First-principles data

compound & system & theory & remark & d_min(Hf–O) [angstrom] & longest Hf–O bond [angstrom] & Hf–Cl(ads) bond length [angstrom] \\
\hline
OH-terminated amorphous HfO₂ (6.7 OH nm⁻²) & surface Hf atom (bonded to 6 O, and to Cl of the adsorbate; 1.4 Å below the adsorbate-free surface's top heavy atom) beside intact adsorbed TaCl5, 0.84 nm⁻² coverage & r2SCAN+rVV10 & one small patch, and a learned potential made the glass; a bond of the surface opens & 2.02 & 2.27 & 2.66 \\